First-principles data

* TiZn$_{3}$Ga$_{3}$ (R$\bar{3}$m, #166): PET-MAD-S 1.6 (machine-learned potential) formation energy -0.2 eV/atom
* Au$_{2}$HgSnS$_{3}$Te (Cm, #8): r2SCAN+SOC (remark: doubtful: it includes the strain energy of another functional's geometry) formation energy -0.2 eV/atom
* YInSc$_{2}$Te$_{2}$ (P4mm, #99): r2SCAN+rVV10 (remark: doubtful: it includes the strain energy of another functional's geometry) formation energy -0.7 eV/atom
* BaCu2P2 (P4/nmm): AM05 formation energy -0.5 eV/atom
* Cu3O (P-31m): r²SCAN formation energy -0.3 eV/atom
* MgCd2SSe2 (Cmc21): r2SCAN+SOC (remark: doubtful: it includes the strain energy of another functional's geometry) formation energy -1.0 eV/atom
* Al$_{7}$P$_{2}$As$_{2}$Sb$_{3}$ (I$\bar{4}$m2, #119): SCAN+rVV10 formation energy -0.4 eV/atom
* In$_{2}$AlAs$_{3}$ (P3m1, #156): PET-OMAD-S (machine-learned potential) formation energy -0.3 eV/atom
* ruthenium disulfide (RuS$_{2}$) (P4$_{2}$/mnm, #136): GAM formation energy 0.1 eV/atom [measured: RuS2 (Pa-3): formation enthalpy -206 kJ/mol (298 K)]
* Sc3Ru2Cu (P4/mmm): HSE (remark: doubtful: it includes the strain energy of another functional's geometry) formation energy -0.6 eV/atom
* KLiMg$_{2}$Bi$_{2}$ (P4mm, #99): DFT-LDA formation energy -0.5 eV/atom
* BaGd$_{2}$O$_{3}$ (C2/m, #12): HSE formation energy -2.7 eV/atom
* Ga2Al3P3Sb2 (Imm2): mBEEF formation energy -0.4 eV/atom
* Sc$_{3}$NiZn$_{2}$ (P4/mmm, #123): DFT-LDA formation energy -0.4 eV/atom
* CsRbLi$_{2}$Hg$_{2}$Te$_{4}$ (Cmm2, #35): AM05 formation energy -0.8 eV/atom
* NaGaSnS$_{4}$ (I$\bar{4}$, #82): HSE (remark: doubtful: it includes the strain energy of another functional's geometry) formation energy -0.8 eV/atom
* MnCo$_{2}$Ga$_{3}$ (P4/mmm, #123): DFT-LDA (remark: doubtful: it includes the strain energy of another functional's geometry) formation energy -0.2 eV/atom
* TlAlS$_{2}$ (I4/mcm, #140): PET-OMat-S (machine-learned potential) formation energy -0.8 eV/atom
* VIrGe (F$\bar{4}$3m, #216): optB86b-vdW formation energy -0.4 eV/atom
* V$_{2}$W$_{2}$CN (I$\bar{4}$m2, #119): HSE (remark: doubtful: it includes the strain energy of another functional's geometry) formation energy -0.4 eV/atom
* Ba$_{2}$ZnCd$_{3}$Al$_{2}$Si$_{2}$ (C2, #5): HSE formation energy -0.3 eV/atom
* In$_{5}$AlN$_{6}$ (Pmm2, #25): optB88-vdW (remark: doubtful: it includes the strain energy of another functional's geometry) formation energy -0.4 eV/atom
* Ba$_{2}$Mn$_{4}$Pb$_{3}$Ge (Amm2, #38): r²SCAN (remark: not the ground state) formation energy -0.3 eV/atom
* Cs4OBrI (I4mm): GGA-PBEsol formation energy -1.5 eV/atom